optB88-vdW//rev-vdW-DF2 run on surface reaction Mo(HBr)(NH2)(ads) → Mo(NH2)(ads) + HBr(ads) on Mo/N-terminated β-Mo2N(001) (remark: this method puts whole depositions too far uphill) finished: reaction energy for separately adsorbed reactants and products = 0.19 eV
HSE06 on r²SCAN geometries run on a-InGaZnO4 (low density, 5.24 g/cc), O atom (bonded to 1 In, 1 Ga and 1 Zn; 2.81 Å from the defect) at an O vacancy holding two H (charge 0; as two H on metals; the missing O was bonded to 1 In, 1 Ga and 1 Zn; nearest metals Ga at 1.7 Å, Zn at 1.8 Å, In at 2.7 Å, Zn at 2.8 Å and In at 3.5 Å) (remark: such values missed their lab check; a learned potential made the glass) finished: C_Q (e²qQ/h) of ¹⁷O = 4.82 MHz
one-shot HSE06 on r²SCAN+rVV10 orbitals and geometries run on isolated slab with 6 metal-atom layers built from bulk non-polar Pbcn HfO2 in the (100) orientation, hkl for a 4.9 × 5.7 × 5.2 Å cell, ε_biax = -3%, bare (remark: not checked against measurements; the film left that phase as it relaxed, and what it became depends on the search; the k-mesh can miss a band edge) finished: ionisation energy (mean of both faces) = 8.39 eV, E_ea averaged over the two sides = 3.03 eV, computed bandgap energy (counting any surface states) = 5.4 eV
r²SCAN-D4//ωB97X-D3(BJ) run on gas-phase dissociative ionization e⁻ + Sn(vinyl)4 → Sn(vinyl)3 + C2H3⁺ + 2 e⁻ (remark: not checked against measurements) finished: reaction threshold energy from thermochemistry at 0 K = 11.67 eV
harmonic transition-state theory on rev-vdW-DF2 run on the reaction CH3N* → CH3* + N* on Si-terminated TaSi2(10-12) (remark: this method missed its lab check on barriers; the surface itself rearranges) finished: log10 of the forward rate constant in s⁻¹ at 200 °C = -4.7, log10 of the forward rate constant in s⁻¹ at 300 °C = -1.5, log10 of the forward rate constant in s⁻¹ at 400 °C = 0.8, log10 of the site-normalized backward rate constant in s⁻¹ at unit coverages, 300 °C = -4.7
transition-state theory on r²SCAN+rVV10 (no better than guessing on published processes) run on bare Cu(111) versus amorphous HfO2 with 6.7 OH per nm², initial uptake of HfI4 after the inhibitor 3-hexyne (100 Pa; a full layer wherever it stays), precursor at 10 Pa (remark: this method missed its lab check on sticking probabilities; first steps on ideal surfaces, not a film's selectivity; one patch of a glass that a learned potential made; the limits are for a further step that takes 1 s or no time; this approach missed its lab check on selectivity; uptake on Cu(111) is rough; uptake on HfO2 may be too high) finished: lower bound on log10 of the ratio of uptake rates, Cu(111) to HfO2, at 250 °C = -6.2, lower bound on log10 of the ratio of uptake rates, Cu(111) to HfO2, at 350 °C = -7.9, upper limit of log10 of the uptake rate on Cu(111) over that on HfO2 at 250 °C = 0.0, upper limit of log10 of the uptake rate on Cu(111) over that on HfO2 at 350 °C = 0.0
RPBE on r²SCAN geometries run on Au in #225, 1/6[11-2](111) slip, 3% tensile strain normal to the plane, including the work done against the constant normal stress (remark: not checked against measurements) finished: γ_us (normal relaxation only) = 23.8 mJ/m², GSFE at full slip (normal relaxation only) = 8.9 mJ/m²
harmonic transition-state theory on optB88-vdW//rev-vdW-DF2 run on the reaction Al(CH3)2(Cp)* → Al(CH3)(Cp)* + CH3* on Al-terminated θ-CuAl2(001) (remark: the same calculation in rev-vdW-DF2 missed its lab check on barriers; a bond is so stretched that an adsorbate may be little more than its pieces) finished: log10 of the site-normalized backward rate constant in s⁻¹ at unit coverages, 300 °C = 8.1
r²SCAN with half a core hole run on glassy Ga2O3, O atom (neighbours Ga at 1.85 Å (which has 5 O), Ga at 1.87 Å (4 O), Ga at 1.92 Å (5 O)), defect-free, melt-quenched sample 3, broadened by 1 eV, energy scale aligned to the experimental peak of ZnO (remark: not checked against measurements; a learned potential made the glass) finished: cross section at the 1st of 4 maxima in the O K-edge NEXAFS spectrum = 1.13 Mb, σ_peak (O K-edge, 2nd of 4 peaks) = 0.82 Mb, absolute height of the 3rd of 4 oxygen K-edge absorption peaks = 0.75 Mb, O K-edge NEXAFS peak height (absolute cross section, 4th of 4 peaks) = 0.71 Mb
transition-state theory on r²SCAN+rVV10 run on a-SiO2 with an OH site density of 4.1 sites/nm², dimethylbis(methylcyclopentadienyl)hafnium adsorbed on a full inhibitor layer of (dimethylamino)trimethylsilane (bound by SiMe3(NMe2) + H* → SiC3H9* + C2H7N; 2.8 per nm²), 1.45 nm² supercell, gas pressure 10 Pa (remark: not checked against measurements; one patch of a glass that a learned potential made; the slab has a lower form; with estimated vibrations) finished: log10 of the equilibrium site occupancy (fraction of sites) by the intact molecule at 250 °C, neglecting reactions = -9.3
r²SCAN+rVV10//rev-vdW-DF2 run on elementary step CH3O* + * → CH3* + O* on Mo(111) (remark: the same calculation in rev-vdW-DF2 missed its lab check) finished: barrier height from the adsorbed reactant to the transition state = 1.37 eV
harmonic transition-state theory on optB88-vdW//rev-vdW-DF2 run on reaction Ta(N(CH3)2)4N* → Ta(N(CH3)2)4* + N* on N-terminated ε-TaN(10-11) (remark: the same calculation in rev-vdW-DF2 missed its lab check on barriers; the saddle has no imaginary mode on a rigid slab; the barrier may be too low, as DFT didn't follow the whole path) finished: log10 of the forward rate constant in s⁻¹ at 200 °C = -1.5, log10 of the forward rate constant in s⁻¹ at 300 °C = 1.1, log10 of the forward rate constant in s⁻¹ at 400 °C = 2.8, log10 of the site-normalized backward rate constant in s⁻¹ at unit coverages, 300 °C = 5.6